First-principles data

[PBEsol] Sr3Bi2 (R-3c, no. 167): cell volume per atom = 44.8 A^3/atom
[r2SCAN] Mo2Al (P-3m1), neutral Mo vacancy, 27-atom cell: density of states N(E) averaged over approximately EF ± 0.4 eV = 0.497 states/eV per atom
[HISS] Sc3Hf2N4 (C2/m, no. 12): density of states N(E) averaged over approximately EF ± 0.2 eV = 0.233 states/eV per atom
[HSE06] CsCdTlCl6 (P312), (11-20) surface, 13.6 Å film: mean nearest-neighbour (NN) spacing = 2.639 Å, film thickness t from the outermost nuclear positions = 13.27 Å, minimum interatomic distance = 2.388 Å
[r2SCAN] Hf2PbC MAX phase, N_C, 1 in 8 (remark: doubtful): energy of substitution = -0.94 eV
[r2SCAN] Au2Ga2Sb (P63/mmc), (0001) surface, 12.8 Å film: density of states N(E) averaged over approximately EF ± 0.2 eV = 0.315 states/eV per atom
[HSE06] HfZrTaS6 (P3m1, no. 156): density of states N(E) averaged over approximately EF ± 0.4 eV = 0.217 states/eV per atom
[PET-OMat-S (machine-learned potential)] MoIrAl (Imma), (100) surface, 13.7 Å film: surface formation energy = 1.82 J/m²
[MS-PBEl] Pd (Fm-3m, no. 225), Re_Pd, 1 in 27: density of states N(E) averaged over approximately EF ± 0.4 eV = 1.458 states/eV per atom
[PET-OMat-S (machine-learned potential)] (110) Sr3In4Ge2 surface (C2/m, no. 12), 17.2 Å film: surface formation energy = 0.57 J/m²
[r2SCAN+SOC] Ti4C2GeSn (P-6m2, no. 187), Zn_Sn, 1 in 4: density of states N(E) averaged over approximately EF ± 0.4 eV = 0.388 states/eV per atom
[PBEsol] NaInGe (F-43m, no. 216), V_In^0, 24-atom cell, from the pure elements: E_f = 2.07 eV
[LDA] Ca3As2P (P-62m, no. 189) (remark: doubtful: it includes the strain energy of another functional's geometry): formation energy = -1.18 eV per atom
[PET-OMAD-S (machine-learned potential)] (001) Y2Pt2In3 surface (C2/m, no. 12), 13.6 Å film: surface formation energy = 1.10 J/m²
[r2SCAN] Sc2HfNiCu2Al3 (Cm, no. 8), V_Sc^0, 27-atom cell: average outward movement of the atoms coordinating the defect site = -0.096 Å, max. displacement of host atoms = 0.365 Å
[PBEsol] CsSiTe3 (Cc), neutral Cs vacancy (17-fold site), 40-atom cell, from the pure elements: E_f = 2.88 eV
[r2SCAN] (110) Ag3TeSe4 surface (Pmn21, no. 31), 11.0 Å film: mean nearest-neighbour (NN) spacing = 2.542 Å, film thickness t from the outermost nuclear positions = 10.18 Å, minimum interatomic distance = 2.429 Å
[LDA] Mg2NiSi (P63/mmc) (remark: doubtful: it includes the strain energy of another functional's geometry): formation energy = -0.33 eV per atom
[HSE12s] (110) MnFe3Ni2 surface (P4mm, no. 99), 6.0 Å film: calculated Eg = 0.00 eV
[WC] (001) VO surface (P4/nmm, no. 129), 17.9 Å film: calculated Eg = 0.00 eV
[PBEsol] (110) WMn2Si surface (Fm-3m, no. 225), 6.1 Å film: work function φ = 4.82 eV
[r2SCAN] Ta3W4Mo2 (P-3m1, no. 164): density of states N(E) averaged over approximately EF ± 0.4 eV = 0.484 states/eV per atom
[vdW-DF-cx] In2Al3Sb5 (Cm, no. 8): calculated width of the largest electronic gap close to EF = 0.614 eV, calculated highest occupied to lowest unoccupied eigenvalue gap = 0.614 eV
[LDA] Ti2Ni3 (Cmcm, no. 63): density of states N(E) averaged over approximately EF ± 0.4 eV = 0.844 states/eV per atom
[rVV10] HfPdTe4 (P-3m1, no. 164) (remark: doubtful): density of states N(E) averaged over approximately EF ± 0.4 eV = 0.447 states/eV per atom
[HSE12s] CdHgTe2 (Pnma), (001) surface, 6.0 Å film: calculated direct band gap = 1.158 eV
[r2SCAN] PtAg2Cu4 (R3m), (11-20) surface, 5.4 Å film: density of states N(E) averaged over approximately EF ± 0.2 eV = 0.365 states/eV per atom
[PBE0] Ba3Hf2ZrO9 (P-3m1, no. 164), Nb_Hf, 1 in 6 (remark: doubtful: the run may have ended in a false, metastable or unconverged electronic or spin state): calculated width of the largest electronic gap close to EF = 4.271 eV, calculated highest occupied to lowest unoccupied eigenvalue gap = 0.000 eV, maximum atom-resolved spin moment = 0.445 μ_B
[PET-OMat-S+D3(BJ) (machine-learned potential)] CuAl2Se3I (Cm, no. 8) (remark: without LO-TO splitting): highest optical phonon frequency at Γ = 387 cm^-1
[PET-OMat-S (machine-learned potential)] Au7Al5 (C2/m, no. 12), Tl_Al (12-fold site), 1 in 15: energy of substitution = 1.43 eV
[rVV10] PtSSe (C2/m, no. 12) (remark: doubtful: it relaxed to a cell whose proportions differ from the given one's by over 8%): density of states N(E) averaged over approximately EF ± 0.4 eV = 0.187 states/eV per atom
[HSE06] Pd5CuAs (P4/mmm), Al substituting for As, 1 in 4: density of states N(E) averaged over approximately EF ± 0.4 eV = 0.336 states/eV per atom